DFT results

| formula | case | functional | remark | result |
|---|---|---|---|---|
| gaseous CrH2 | name: chromium dihydride | ωB97X-D3(BJ) | - | Cr Hirshfeld charge 0.41 e; Hirshfeld net atomic charge on each hydrogen -0.20 e; unpaired spin population on chromium from Hirshfeld analysis 4.09; unpaired spin population on each hydrogen from Hirshfeld analysis -0.05 |
| vacuum-separated HfO₂ (010) slab containing 8 cation planes and constructed from the non-centrosymmetric orthorhombic structure (space group Pca2_1) | c as the polar axis, uptake of 2 H₂O per surface in a 26 Å² cell | PBEsol on r2SCAN+rVV10 geometries | not checked against measurements; sensitive to the arrangement of H | absolute vacuum-level difference between the two surfaces 0.00 eV |